Calculated properties

intermediate of the gas-phase ligand exchange Ta(N(CH3)2)5 + SiH2Cl2 → TaH(N(CH3)2)4 + SiHCl2N(CH3)2, singlet spin state, old bonds retained alongside the new / ωB97M-V//ωB97X-D3(BJ) (remark: not checked against measurements) / relative enthalpy ΔH at 298 K (isolated reactants taken as zero): -29.2 kJ mol⁻¹
the product complex of the gas-phase ligand exchange RuOF4 + TiCl4 → RuOClF3 + TiCl3F, singlet / PBE0-D3(BJ)//ωB97X-D3(BJ) (remark: not checked against measurements) / relative enthalpy ΔH at 298 K (isolated reactants taken as zero): -67.2 kJ mol⁻¹
the product complex of the gas-phase abstraction IrH(CO)4 + O → Ir(CO)4 + OH, triplet / PW6B95-D3(BJ)//ωB97X-D3(BJ) (remark: not checked against measurements; strong spin-orbit coupling is left out) / relative enthalpy ΔH at 298 K (isolated reactants taken as zero): -141.6 kJ mol⁻¹
pre-reaction complex of the gas-phase protolysis RuCl4 + HN(CH3)2 → Ru(N(CH3)2)Cl3 + HCl, spin-zero state / ωB97M-V//ωB97X-D3(BJ) (remark: not checked against measurements; a ground state's spin is unsure; spin-contaminated) / relative enthalpy ΔH at 298 K (isolated reactants taken as zero): -123.0 kJ mol⁻¹
the reactant complex of the gas-phase protolysis Al(CH3CH(CH3)O)(CH3)2 + CH3CH2OH → Al(CH3CH(CH3)O)(CH3CH2O)(CH3) + CH4, singlet / PBE0-D3(BJ)//ωB97X-D3(BJ) (remark: not checked against measurements) / relative enthalpy ΔH at 298 K (isolated reactants taken as zero): -85.2 kJ mol⁻¹
the product complex of the gas-phase protolysis Pt(CH2CHCH2)2 + CH3SH → Pt(CH2CHCH2)(CH3S) + CH3CHCH2, singlet / ωB97M-V//ωB97X-D3(BJ) (remark: not checked against measurements) / relative enthalpy ΔH at 298 K (isolated reactants taken as zero): -91.8 kJ mol⁻¹
pre-reaction complex of the gas-phase oxidative addition Pt(CH3)2 + H2S → PtH(CH3)2(SH), spin-zero state / ωB97M-V//ωB97X-D3(BJ) (remark: not checked against measurements) / relative enthalpy ΔH at 298 K (isolated reactants taken as zero): -77.6 kJ mol⁻¹
intermediate of the gas-phase ligand exchange Ga(CH3)3 + Al(N(CH3)2)3 → Ga(N(CH3)2)(CH3)2 + Al(N(CH3)2)2(CH3), singlet spin state, old bonds retained alongside the new / ωB97M-V//ωB97X-D3(BJ) (remark: not checked against measurements) / relative enthalpy ΔH at 298 K (isolated reactants taken as zero): -109.1 kJ mol⁻¹
intermediate of the gas-phase oxidative addition Ru(acac)2(CO) + HI → RuH(acac)2I(CO), singlet, with both the old and the new bonds; acac: acetylacetonate / ωB97M-V//ωB97X-D3(BJ) (remark: not checked against measurements) / relative enthalpy ΔH at 298 K (isolated reactants taken as zero): -38.8 kJ mol⁻¹
the reactant complex of the gas-phase ligand exchange WOF4 + SiCl(CH3)3 → WOClF3 + SiF(CH3)3, singlet / r2SCAN-D4//ωB97X-D3(BJ) (remark: not checked against measurements) / relative enthalpy ΔH at 298 K (isolated reactants taken as zero): -42.8 kJ mol⁻¹
reactant complex of the gas-phase addition Mo((CH3)3CN)2Cl2 + NH3 → Mo((CH3)3CNH)((CH3)3CN)(NH2)Cl2, spin-zero state / ωB97M-V//ωB97X-D3(BJ) (remark: not checked against measurements) / relative enthalpy ΔH at 298 K (isolated reactants taken as zero): -69.2 kJ mol⁻¹
product complex of the gas-phase protolysis TaH2Cp2Cl + HCl → TaHCp2Cl2 + H2, spin-zero state / r2SCAN-D4//ωB97X-D3(BJ) (remark: not checked against measurements) / relative enthalpy ΔH at 298 K (isolated reactants taken as zero): -82.0 kJ mol⁻¹
pre-reactive complex in the gas-phase reaction of MoCl5 with SiH3OH to give Mo(OSiH3)Cl4 and HCl, doublet; second reactant: a molecular model of a lone silanol, in its smallest model; surface modeled: silica / ωB97M-V//ωB97X-D3(BJ) (remark: not checked against measurements) / relative enthalpy ΔH at 298 K (isolated reactants taken as zero): -58.1 kJ mol⁻¹
product complex of the gas-phase abstraction Rh(EtCp)(CO)2 + F → Rh(cyclo[C(CHCH3)CHCHCHCH])(CO)2 + HF, total electron spin 1/2 / r2SCAN-D4//ωB97X-D3(BJ) (remark: not checked against measurements) / relative enthalpy ΔH at 298 K (isolated reactants taken as zero): -243.5 kJ mol⁻¹
the reactant complex of the gas-phase protolysis Al(C2H5)(OH)2 + H2O → Al(OH)3 + C2H6, singlet / r2SCAN-D4//ωB97X-D3(BJ) (remark: not checked against measurements) / relative enthalpy ΔH at 298 K (isolated reactants taken as zero): -82.2 kJ mol⁻¹
intermediate of the gas-phase ligand exchange AlH(CH3)2 + Al(N(CH3)2)3 → AlH(N(CH3)2)(CH3) + Al(N(CH3)2)2(CH3), singlet spin state, old bonds retained alongside the new / ωB97M-V//ωB97X-D3(BJ) (remark: not checked against measurements) / relative enthalpy ΔH at 298 K (isolated reactants taken as zero): -148.4 kJ mol⁻¹
pre-reaction complex of the gas-phase protolysis VCl4 + (CH3)2NNH2 → V(CH3N(CH3)NH)Cl3 + HCl, total electron spin 1/2 / r2SCAN-D4//ωB97X-D3(BJ) (remark: not checked against measurements) / relative enthalpy ΔH at 298 K (isolated reactants taken as zero): -74.0 kJ mol⁻¹
an intermediate of the gas-phase ligand exchange Sc(N(CH3)2)3 + BH3 → ScH(N(CH3)2)2 + BH2N(CH3)2, singlet, with both the old and the new bonds / r2SCAN-D4//ωB97X-D3(BJ) (remark: not checked against measurements) / relative enthalpy ΔH at 298 K (isolated reactants taken as zero): -247.8 kJ mol⁻¹
TiCl4···GeH3 pre-reaction complex for gas-phase abstraction leading to TiCl3 + GeH3Cl, total electron spin 1/2 / PBE0-D3(BJ)//ωB97X-D3(BJ) (remark: not checked against measurements) / relative enthalpy ΔH at 298 K (isolated reactants taken as zero): -5.4 kJ mol⁻¹
the reactant complex of the gas-phase ligand exchange CuI + Al(CH3)2Cl → CuCl + Al(CH3)2I, singlet / r2SCAN-D4//ωB97X-D3(BJ) (remark: not checked against measurements) / relative enthalpy ΔH at 298 K (isolated reactants taken as zero): -141.0 kJ mol⁻¹
intermediate of the gas-phase ligand exchange Cu(dmap)2 + SiH2Cl2 → CuH(dmap) + SiHCl2OCH(CH2N(CH3)2)(CH3), doublet, with both the old and the new bonds; dmap: 1-dimethylamino-2-propoxide / PW6B95-D3(BJ)//ωB97X-D3(BJ) (remark: not checked against measurements) / relative enthalpy ΔH at 298 K (isolated reactants taken as zero): -62.9 kJ mol⁻¹
reactant complex of the gas-phase abstraction Al(CH3CH(CH3)O)(CH3)2 + Br → Al(CH3C(CH3)O)(CH3)2 + HBr, total electron spin 1/2 / PBE0-D3(BJ)//ωB97X-D3(BJ) (remark: not checked against measurements) / relative enthalpy ΔH at 298 K (isolated reactants taken as zero): -135.0 kJ mol⁻¹
reactant complex of the gas-phase insertion Mo((CH3)3CN)2Cl2 + SiCl2 → Mo((CH3)3CN)2(SiCl3)Cl, spin-zero state / ωB97M-V//ωB97X-D3(BJ) (remark: not checked against measurements) / relative enthalpy ΔH at 298 K (isolated reactants taken as zero): -44.1 kJ mol⁻¹
intermediate of the gas-phase ligand exchange YCp3 + AlCl3 → YCp2Cl + AlCpCl2, singlet spin state, old bonds retained alongside the new / ωB97M-V//ωB97X-D3(BJ) (remark: not checked against measurements) / relative enthalpy ΔH at 298 K (isolated reactants taken as zero): -126.5 kJ mol⁻¹